Calculated properties

Q: What does r2SCAN+rVV10 give for AuCu16Hg8S8Si7Te24(01-1) in No. 1?
A: The γ_surf is 0.49 J/m².

Q: What does optB86b-vdW give for ZrSe2S in P21/m?
A: The atomic volume is 22.5 Å^3/atom.

Task: estimate the r2SCAN+rVV10 result for HgSe4Tb5(110) in No. 87.
Answer: γ_surf 1.00 J/m²

Q: What does r²SCAN give for the (011) surface of Ca6MgAg2 in Immm?
A: The γ_surf is 0.63 J/m².

Q: What does HSE give for As2O11Ti4 in No. 15?
A: The calculated E_gap is 3.49 eV.

Task: estimate the r2SCAN+rVV10 result for BiIn2Te in No. 123.
Answer: minimum site-exchange energy of two unlike atoms 0.00 eV

Q: What does r²SCAN give for hexagonal pentaniobium trisilicide(11-22)?
A: The vacuum work function is 4.12 eV.

Q: What does r²SCAN give for CuHfIr in No. 74?
A: The atomic volume is 15.4 Å^3/atom.

Task: estimate the HSEsol result for Ga2Mn3O8 in No. 12.
Answer: largest atomic magnetic moment 3.26 Bohr magnetons, J_s 0.00 T and energy of the lowest non-ferromagnetic order relative to the ferromagnetic state -34 meV per magnetic atom

Task: estimate the r²SCAN result for GeO8Ti3(010) in No. 65.
Answer: γ_surf 0.69 J/m²

Q: What does HSE give for corundum-type Mg4Ta2O9 in P-3c1?
A: The calculated min. direct gap is 5.98 eV.

Task: estimate the HSE06, as a correction to r2SCAN result for the (110) surface of KAlTe2 in I4/mcm.
Answer: ionisation potential at the HSE06 level 3.75 eV and electron affinity χ calculated with HSE06 1.24 eV